1. BaN6 (Fddd): HSE06 hybrid DFT heat of formation -0.1 eV per atom; vs lab value: BaN6 (P21/m): formation enthalpy -22 kJ/mol
2. MoNi2 intermetallic (Fd-3m, cubic): r2SCAN+rVV10 heat of formation 0.0 eV per atom
3. Al4N2PSb (Cm, monoclinic): DFT-LDA (remark: doubtful: it includes the strain energy of another functional's geometry) heat of formation -0.6 eV per atom
4. RbKNaP (rubidium potassium sodium phosphide) (F-43m, cubic): r2SCAN meta-GGA heat of formation -0.3 eV per atom
5. Cu2Sn intermetallic (Fm-3m, cubic): RPA@r2SCAN heat of formation 0.2 eV per atom
6. CaLaGa4 intermetallic (Imm2, orthorhombic): vdW-DF2 heat of formation -0.5 eV per atom
7. BaBi2Te4 (barium bismuth telluride) (R-3m, rhombohedral): r2SCAN+rVV10 heat of formation -0.7 eV per atom
8. CsSrTlI6 (P312): GGA-PBEsol heat of formation -1.2 eV per atom